Simulation summary

At the N12-SX level, cubic Ti3NbAl12 (Im-3m, No. 229) (remark: doubtful: it includes the strain energy of another functional's geometry) shows an energy of mixing from TiAl3 and NbAl3 in the Pm-3m structure of 1.806 meV/atom. At the N12-SX level, tetragonal TiNbAl6 (P4/mmm, No. 123) (remark: doubtful: it includes the strain energy of another functional's geometry) shows an energy of mixing from TiAl3 and NbAl3 in the Pm-3m structure of 1.813 meV/atom.